Simulation summary

RPBE//r2SCAN+rVV10 gives the reaction Zr* + 4 F* + 4 Htfac(g) → Zr vacancy + Zr(tfac)4(g) + 4 HF(g) (tfac = trifluoroacetylacetonate) at a top Zr atom (originally bonded to 6 F; already out on the surface, 6.4 Å from its lattice site) on fluorine-terminated m-ZrO2(-111) with a F surface density of 18.0 nm⁻² (reconstructed surface, 1.33 nm² cell) (remark: r2SCAN+rVV10 missed its lab check on which materials etch; the surface has many rebuilt forms, and lower ones may exist; the surface is metastable, as it has a lower form) a ΔE_overall per atom removed of 2.64 eV.
HSE gives a defect pair of substitutional silicon on the gallium site and hydrogen at an interstitial site in cubic GaAs (charge +1, spin 1/2, about C3v symmetry, nucleus: Ga with 4 As at 2.44 to 2.46 Å, 5.88 Å from the atom with the most spin, mean of 3 alike) (remark: this charge is never the stable one; the isotropic part lacks core polarization) a smallest-magnitude principal value of the ⁶⁹Ga hyperfine tensor of 39.5 MHz, a middle principal value of A(⁶⁹Ga) by magnitude of 39.8 MHz and a largest-magnitude principal value of the ⁶⁹Ga hyperfine tensor of 50.2 MHz.
optB88-vdW//rev-vdW-DF2 gives the reaction Pt(CH3)(Cp)* → Pt(Cp)* + CH3* on Pt(111) (remark: this method puts whole depositions too far uphill; an adsorbate's ring lies on the surface, and has nearly left its metal) a ΔE_r (each adsorbed species calculated separately) of -0.09 eV.
transition-state theory with Eckart tunneling on ωB97M-V//ωB97X-D3(BJ) (ωB97X-V for some structures) gives the gas-phase conversion of WOF4 to WO(SiHCl2)F3 via silylation by SiH2Cl2 with release of HF (remark: not checked against measurements) a log10 per-collision reaction probability (HPL, 100 °C) of -33.4, a log10 per-collision reaction probability (HPL, 200 °C) of -27.4, a log10 per-collision reaction probability (HPL, 300 °C) of -23.5 and a log10 per-collision reaction probability (HPL, 400 °C) of -20.7.
PBEsol on HSE06 geometries predicts that substitutional selenium on the oxygen site in monoclinic HfO2 (charge -1, spin 1/2, on the O site with 3 Hf at a mean 2.08 Å, about C1 symmetry, nucleus: Hf with 7 O at 2.05 to 2.27 Å, 5.53 Å from the atom with the most spin) (remark: hardly checked against measurements for such a metal; the orbital term is left out, and may be large; the isotropic part lacks core polarization) has an A_iso(¹⁷⁷Hf) of 12.7 MHz and an axial part (A∥ − A_iso)/2 of the ¹⁷⁷Hf hyperfine tensor of -0.37 MHz.
r2SCAN+rVV10 predicts that AsH3/TiN(111) (Ti-terminated, clean) (coverage 1.08 per nm², reacted: split into As (on Ti) and 3 × H (on Ti), 3 As-H bonds opened) (remark: this method missed its lab check; the slab's magnetism is unchecked; the slab's magnetism is probably much exaggerated; other products may be lower) has a ΔE_ads, reactive, from the gas phase (exothermic < 0) of -7.10 eV.
r²SCAN gives an O atom (bonded to 1 In and 3 Zn; 3.17 Å from the defect) at an O vacancy holding one H (charge -1; as H on metal; the missing O was bonded to 2 In and 2 Zn; nearest metals Zn at 2.1 Å, In at 2.2 Å, In at 2.3 Å, Zn at 2.8 Å and Zn at 3.0 Å) in amorphous ternary oxide containing indium and zinc in a mole ratio of 1 to 3 (remark: not checked against measurements; a learned potential made the glass; it may ionize in a larger cell; metals trap two of the electrons, and in HSE06 such forms are almost never as stable as charge +1; without the cell's charged background, about 0.2 eV higher per unit of positive charge; with the core hole its sign may differ) an initial-state O 1s core-level binding energy shift relative to the O average in the defect-free film of 0.30 eV and an O 1s binding energy shift without final-state effects, relative to the same atom in the absence of the defect of 0.13 eV.
optB88-vdW on rev-vdW-DF2 geometries predicts that an ordered monolayer of the carboxylic acid C9H18O2 (R-COOH → RCOO* + ½ H2, R = octyl) on bare Al(111) (remark: not checked against measurements; a thicker slab binds a little more weakly; a small difference, which magnifies errors) has a reaction energy per additional molecule as coverage goes from 3.63 to 4.15 nm⁻² (negative if favourable) of -2.8 eV and a reaction energy per additional molecule as coverage goes from 4.15 to 4.84 nm⁻² (negative if favourable) of -2.5 eV.
RPBE predicts that Mg at the Rh(111)‖3C-SiC(111) coincidence interface, SiC being Si-terminated (1 solute per 0.75 nm², 4:3 surface unit cell match, twist angle 30°, SiC strain 0.7% and 0.7%) (remark: the same calculation in r2SCAN missed its lab check; an idealized interface, with no sites tried inside the SiC; the conductor would break within itself first; includes a transfer of charge that parted faces wouldn't have) has a Rice-Wang ΔW_sep per solute, solute retained on the cleaved SiC surface (< 0 embrittling) of -0.10 eV.
harmonic transition-state theory on optB88-vdW//rev-vdW-DF2 gives bond scission in CoH(PF3)4* to give CoH(PF3)3* and PF3* on the CoSi(100) slab terminated by Co and Si and precovered with silicon at 14.1 atoms/nm² (slab cell with a surface area of 1.56 nm²) (remark: the same calculation in rev-vdW-DF2 missed its lab check on clean surfaces' barriers; may be too fast, as any rise to the separated fragments isn't counted) a 200 °C forward rate constant, log10(k/s⁻¹) of -1.1, a 300 °C forward rate constant, log10(k/s⁻¹) of 1.1, a 400 °C forward rate constant, log10(k/s⁻¹) of 2.7 and a common logarithm of the reaction probability per molecule striking the surface from the gas at 300 °C of -9.4.
r2SCAN + one-dimensional multiphonon theory with HSE06 coupling gives a defect pair of substitutional oxygen on the carbon site and a vacancy on the carbon sublattice in 4H-SiC (hk configuration on C sites, total magnetic moment 1 μ_B for q = +3 and 0 μ_B for q = +2) (remark: one charge is never the lowest (negative U); the pair isn't bound at some charges; one charge would lose its carrier to a band; the repulsion is overstated; such values missed their lab check badly, and real capture can be far faster) a direct nonradiative multiphonon hole capture cross section at T = 300 K, initial charge state +2 of 7.1e-23 cm².
r2SCAN-D4//ωB97X-D3(BJ) gives the gas-phase dissociative electron attachment e⁻ + Hf(OMe)3(OSiMe3) → Hf(OMe)3 + OSiMe3⁻ (remark: not checked against measurements) a thermodynamic threshold energy at 0 K of 2.97 eV.
r2SCAN-D4//ωB97X-D3(BJ) predicts that the gas-phase ion-pair formation e⁻ + Cr(C6H6)(CO)2 → Cr(CO)2⁻ + C6H6⁺ + e⁻ (remark: not checked against measurements; a ground state's spin is unsure) has a thermodynamic threshold energy at 0 K of 10.53 eV.
HSE predicts that Al on Si's site next to F on O's site in Si2N2O (Cmc21) (charge -1, spin 1/2, about C1 symmetry, nucleus: N with 3 Si at 1.71 to 1.78 Å, 1.78 Å from the atom with the most spin) (remark: this charge is never the stable one) has a spin-up minus spin-down p occupation in the atom's PAW sphere of 0.057 electrons.
ωB97M-V/SMD//B3LYP-D4 gives H3PO4-induced splitting of SiF3-OSiH3 (SiO2 model cluster) at its Si–O bond under aqueous conditions (6 extra explicit H2O, [etchant] = 1 M, associative pathway) (remark: this method missed its lab check) an Int3 adduct free energy vs. free reactants (25 °C) of 19.3 kJ mol⁻¹, a Gibbs free energy change at 25 °C on going from the separated reactants to transition state 4 (breaking of the Si-O bond) of 42.0 kJ mol⁻¹ and a relative free energy of the product complex (PC) at 25 °C, with the sum of the isolated reactants set to zero of 29.1 kJ mol⁻¹.
HISS gives a NH-decorated O vacancy near the interface of monoclinic HfO2(001) on an amorphous SiO2 layer (6.2 Å into the a-SiO2 from interface 1) (remark: one site in one model; shallow levels aren't counted) a favored charge state at E_F = E_V of monoclinic HfO2 of 1 e and a stable charge state for a Fermi level at the conduction band bottom of monoclinic HfO2 of 0.00 e.
PBE0-D3(BJ)/SMD//B3LYP-D4 predicts that the aqueous cleavage of the Si-O bond of Si(OH)3-OPO(OH)2 (a cluster model of phosphosilicate glass) by OH⁻ with N(CH3)4⁺ (microsolvated by 3 additional H2O, c(preassociated etchant) = 1 mol/L, associative path) (remark: this method missed its lab check) has a Gibbs free energy barrier at 25 °C (largest rise from the reactants or any preceding minimum) of 55.8 kJ mol⁻¹ and a per-bond log10 TST rate (rate in s⁻¹) for 1 M preassociated etchant at T = 25 °C of 3.0.
harmonic transition-state theory on r2SCAN+rVV10//rev-vdW-DF2 gives the reaction ScCp3* → Sc(cyclo[CCHCHCHCH])Cp2* + H* on Al/Sc-terminated Al3Sc(111) precovered with 15.3 Al per nm² (slab cell with a surface area of 2.03 nm²) (remark: the same calculation in rev-vdW-DF2 missed its lab check on clean surfaces' barriers; the barrier may be too high, as the path starts above the reactants' lowest state; the surface itself rearranges; a lower path, on which other bonds change too, may exist; the barrier may be too low, as DFT didn't follow the whole path; may be too fast, as any rise to the separated fragments isn't counted) a common logarithm of the reaction probability per molecule striking the surface from the gas at 300 °C of -4.2.
HSE gives a Si vacancy near the interface of Si3N4 on Si(001) (2.5 Å into the Si from interface 1, at a site bonded to 4 Si) (remark: one site in one model; its rebonding leaves an atom further out short of a bond) a spin-only total magnetic moment of the supercell, charge state 0 of 0.00 Bohr magnetons and a d(Si–Si), shortest across the vacancy in the 0 charge state of 2.52 angstrom.
r2SCAN molecular dynamics gives a struck As lattice atom in cubic AlAs (#216) (46.9 eV transferred to an atom coordinated to 4 Al, single event, 144 atoms per cell, 0 K, initial momentum along [-0.08 -1 -0.75], 33° off the direction to a bonded atom, As lying 4.0 Å downrange at a lateral offset of 0.6 Å) a distance of the primary knock-on atom (PKA) from its initial position at 675.47 fs of 4.28 angstrom, a distance of the primary knock-on atom (PKA) from its initial position at 1011.42 fs of 3.62 angstrom and a distance of the primary knock-on atom (PKA) from its initial position at 1517.87 fs of 3.98 angstrom.
HISS predicts that a defect pair of substitutional zinc on the aluminum site and hydrogen at an interstitial site in wurtzite AlN (#186) (total magnetic moment 0 μB for q = 0 and 1 μB for q = -1, metastable configuration at q = 0) (remark: one charge is never the lowest (negative U); this method missed its lab check) has an ε(0/-) − E_v of 5.87 eV and an E_c − ε(0/-) of 0.74 eV.
r²SCAN predicts that near-interface C adatom dangling bond over second-layer C, 3 × Si back bonds, SiO2 on polar 4H-SiC (0.5 Å into the amorphous SiO2 from interface 1, the Si face, (0001), of 4H-SiC against SiO2, total charge 0, reaction: among the atoms of C• + H2O, a step that breaks Si-C and O-H and forms C-H) (remark: one path at one site in one model; not checked against measurements) has a formation energy of the final state from the neutral dangling bond and gas-phase H2O of -3.35 eV.
HSE06 on r2SCAN geometries gives an In atom (bonded to 6 O; to 5 O without the defect; 3.65 Å from the defect) at an O vacancy with one H 3.8 Å away (charge -1; as H on metal; the missing O was bonded to 3 In; the metals nearest to the vacant site are In at 1.8 Å, In at 1.9 Å, In at 2.2 Å, In at 3.5 Å and In at 3.5 Å) in In2O3 in the amorphous state (remark: such values missed their lab check, which had only other elements; a learned potential made the glass; it may ionize in a larger cell; metals trap two of the electrons, and in HSE06 such forms are almost never as stable as charge +1) a C_Q (e²qQ/h) of ¹¹⁵In of -168 MHz.
rev-vdW-DF2 predicts that an ordered monolayer of the thiol C12H26S (R-SH → RS* + ½ H2, R = dodecyl) on bare CoSi2(111), ending in a Si-Co-Si trilayer (3.28 molecules per square nanometre, with 2 in the computational cell) (remark: this kind of calculation missed its lab check; such changes were mostly too negative) has a coating-induced work function change of -1.53 eV.